First-principles data

Formula & Symmetry & Theory & Remark & Energy of mixing from Ca2SnO4 and Ca2SnS4 in the Pbam structure [meV/atom] \\
\hline
Ca$_2$SnS$_2$O$_2$ & Pbam & MACE-MPA-0 (machine-learned potential) & doubtful: the cell and its end members may not have kept one structure & 196.2 \\
Ca$_2$SnS$_3$O & Pmc2$_1$ & GAM & doubtful: it includes the strain energy of another functional's geometry & 153.2 \\
Ca4Sn2S3O5 & Pm & PBEsol & doubtful: the cell and its end members may not have kept one structure & 114.4 \\